First-principles data

A Si atom (bonded to 3 C and Cl) of intact adsorbed SiMe3Cl on bare InP(110) (coverage 0.68 per nm²) was studied in r2SCAN+rVV10, where its shortest Si–C bond equals 1.85 Å, its longest Si–C bond length equals 1.86 Å, its Si–Cl bond length equals 2.13 Å and its z − z(top heavy atom of the adsorbate-free surface) equals 3.1 Å.

Within HSE06, a K substitutional on Al (KAl) in wurtzite AlN (P63mc) (charge -1, spin 1/2, about Cs symmetry, nucleus: N with 4 Al at 1.86 to 1.90 Å, 2.73 Å from the atom with the most spin, mean of 2 alike) is found to have a ¹⁴N principal hyperfine coupling constant (smallest in magnitude) of 2.03 MHz, a ¹⁴N A-tensor eigenvalue of intermediate magnitude of 2.03 MHz, a principal ¹⁴N hyperfine coupling constant of largest magnitude of 9.96 MHz and a core contribution to A_iso(¹⁴N) of -2.44 MHz.

A C atom (bonded to H, C and N, and to Ta of the surface; one of 2 alike) of intact adsorbed pyrrole on adsorbate-free cubic-phase TaN(100) with structural distortion (θ = 0.65 nm⁻²) was studied in RPBE ΔSCF on r2SCAN+rVV10 geometries (remark: its lab check passed, but had no case like this; the thin slab distorts; the surface is metastable, as it has a lower form; the slab is probably too thin, so it may be 0.4 eV off), where its C 1s BE (vs. E_F, one-point calibration to experiment) equals 284.98 eV.

Within r2SCAN on r2SCAN+rVV10 geometries, an I atom (in GeI2; bonded to Ge; one of 2 alike) of the adsorbed product of the step O-H* + O-GeI3* → (O)2GeI2* + HI (earlier: GeI4 binds at O-H and loses I as HI) on amorphous SiO2 bearing 4.1 OH groups per square nanometer (θ = 0.69 nm⁻²) (remark: one small patch, and a learned potential made the glass; the surface is metastable, as it has a lower form; the product may have lower forms) is found to have a Bader effective charge of iodine in the ground state of -0.21 e, an atoms-in-molecules (AIM) charge on I with the core vacancy present and its charge counted of 0.32 e, a ΔN_Bader of the adsorbate (core-hole state minus ground state, overestimates charge transfer) of 0.21 and a highest minus lowest initial-state I 3d5/2 core-level shift (CLS) among like atoms of 0.29 eV.

Within r2SCAN+rVV10, one H2O molecule in amorphous GeO2 (at one cell's bottleneck, centred 2.72 Å from the nearest atom of the undisturbed glass, closest contact H to O 1.99 Å, at the transition state) (remark: a learned potential made the glass; what the saddle joins is unconfirmed; one of the path's saddles is unconfirmed, so the barrier may be too low; a lower path may be missing) is found to have a QTAIM charge of the molecule of 0.00 e, a maximum intramolecular bond length d_max of 0.969 Å, a max. glass-atom displacement of 0.10 Å and a host strain energy of 0.07 eV.

Within r2SCAN, Bi migration by the vacancy mechanism in NiSi2 (Fm-3m) (on Si's site, paired with a vacancy of Si) (remark: not checked against measurements; an upper bound; activation energies built on it missed their lab check) is found to have a barrier to long-range 3D migration of 1.64 eV and a highest saddle-point energy for solute jumps, relative to the most stable solute–vacancy pair of 0.66 eV.

Within r2SCAN+rVV10, a surface O atom (bonded to H and 2 Zn; accepting an H bond from O; 0.2 Å above the adsorbate-free surface's top heavy atom) beside the adsorbed product of the step O-H* + In(NMe2)3 → O-In(NMe2)2* + HNMe2 on hydroxylated wurtzite ZnO(0001) (5.6 bridging OH/nm²) (θ = 0.92 nm⁻²) (remark: the slab has an unscreened polarization field; the product may have lower forms) is found to have an O–H bond length of 0.96 Å, an O–Zn bond length of 2.07 Å and a H···A hydrogen-bond length (accepted from O) of 1.95 Å.

Within HSE06 on r2SCAN geometries, an O atom (bonded to 2 In and 1 Ga at 1.85 to 2.12 Å) in amorphous In-Ga-Zn oxide (In:Ga:Zn = 3:2:1) (defect-free, quenched sample 4) (remark: such values missed their lab check; a learned potential made the glass) is found to have a C_Q (e²qQ/h) of ¹⁷O of 5.91 MHz.

Within HSE06, the vacancy–vacancy complex (VGe–VGe) in diamond-cubic Ge (Fd-3m) (μ_tot(q = -2) = 2 μB, μ_tot(q = -3) = 1 μB) (remark: the spin is unsure; a lower electronic state was found; less sure for a partly filled level; such values missed their lab check) is found to have a reorganisation energy λ for q = -2, starting at the q = -3 equilibrium geometry of 0.05 eV, a HR factor, q = -2, starting at the q = -3 geometry of 6.0, an effective phonon energy at charge -2, -2/-3 configuration coordinate of 9 meV, a reorganisation energy λ for q = -3, starting at the q = -2 equilibrium geometry of 0.06 eV, a HR factor, q = -3, starting at the q = -2 geometry of 7.6 and an effective phonon energy at charge -3, -2/-3 configuration coordinate of 8 meV.

Within r2SCAN, a Ga atom (bonded to 5 O at 1.84 to 2.34 Å) in amorphous gallium zinc oxide with an atomic Ga:Zn ratio of 5:1 (quenched sample no. 8, free of defects) (remark: such values missed their lab check; a learned potential made the glass; the sign means little, as η is near 1) is found to have a ⁷¹Ga quadrupole coupling constant (C_Q) of 10.9 MHz and an electric-field-gradient (EFG) asymmetry η of 0.91.

An O atom (neighbours Ga at 1.79 Å (which has 4 O), In at 2.04 Å (5 O), In at 2.27 Å (4 O); 3.27 Å from the defect) at an O vacancy (charge 0; the missing O was bonded to 2 In and 1 Ga; nearest metals In at 1.7 Å, In at 1.9 Å, Ga at 2.0 Å, In at 3.6 Å and In at 3.8 Å) in amorphous indium gallium oxide with an atomic In:Ga ratio of 2:1 (broadening = 1 eV, energy calibrated to expt. ZnO peak) was studied in r2SCAN with a full core hole (remark: not checked against measurements; a learned potential made the glass), where its O K-edge XAS peak cross-section (1st of 4 peaks) equals 0.84 Mb, its maximum cross-section σ_max of O K-edge absorption peak 2 of 4 equals 0.88 Mb, its photoabsorption cross-section σ at the 3rd of 4 O K-edge peaks equals 0.73 Mb and its O K-edge XAS peak cross-section (peak 4 of 4) equals 0.39 Mb.

interstitial P in amorphous Ru46W28N26 (relaxation started from the biggest holes in the network, averaged over sites) was studied in r2SCAN (remark: a learned potential made the glass), where its net atomic charge of P from Bader analysis, saddle point of the easiest hop equals -0.02 e, its P Bader volume in the transition state for the lowest-barrier migration hop equals 13.8 Å^3, its m_P at the transition state (TS) of the lowest-barrier hop equals 0 Bohr magnetons and its nearest-neighbour distance of P at the saddle point of the lowest-barrier hop equals 2.12 Å.

Within ωB97X-D3(BJ), the transition state of the gas-phase protolysis TaH3Cp2 + HCl → TaH2Cp2Cl + H2 (singlet path) is found to have a bond-breaking Ta···H distance of 2.51 Å, a breaking-bond Ta-H MBO of 0.15, a bond-breaking H···Cl distance of 2.28 Å, a breaking-bond H-Cl MBO of 0.03, an interatomic distance R(Ta-Cl) of the incipient bond of 3.06 Å and a Ta–Cl Mayer bond order (forming bond) of 0.49.

Within binary-encounter-Bethe (BEB) theory on G0W0 levels//ωB97X-D3(BJ), gaseous Pd(allyl)2 (name: bis(allyl)palladium) (remark: not checked against measurements) is found to have a ⟨σ_ion v⟩ for Maxwellian electrons at kT_e = 2 eV of 1.3e-15 m³/s, a ⟨σ_ion v⟩ for Maxwellian electrons at kT_e = 3 eV of 7.7e-15 m³/s, a ⟨σ_ion v⟩ for Maxwellian electrons at kT_e = 5 eV of 4.1e-14 m³/s and a ⟨σ_ion v⟩ for Maxwellian electrons at kT_e = 10 eV of 1.8e-13 m³/s.

the reaction Si2H6* → 2 SiH3* on Si-terminated IrSi(011) (axes b < a < c) precovered with 7.6 Si per nm² (A = 1.57 nm²) was studied in rev-vdW-DF2 (remark: this method missed its lab check on clean surfaces' barriers; it binds differently on the clean surface; the clean surface's value is doubtful), where its ΔE_a,app (covered − clean), with gas-phase reference states equals 0.11 eV.

An O atom (bonded to 1 In and 2 Ga; to 2 In and 2 Ga without the defect; 3.12 Å from the defect) at interstitial H (charge +1; as a hydroxyl; nearest metals Ga at 2.3 Å, In at 2.7 Å, Ga at 3.1 Å, In at 3.3 Å and Ga at 3.3 Å) in amorphous indium gallium oxide with an atomic In:Ga ratio of 1:2 was studied in r2SCAN (remark: not checked against measurements; a learned potential made the glass; without the cell's charged background, about 0.2 eV higher per unit of positive charge; with the core hole its sign may differ), where its initial-state chemical shift of the O 1s binding energy from its mean in the defect-free film equals 0.23 eV and its initial-state O 1s core-level binding energy shift relative to the same atom in the defect-free structure equals 0.12 eV.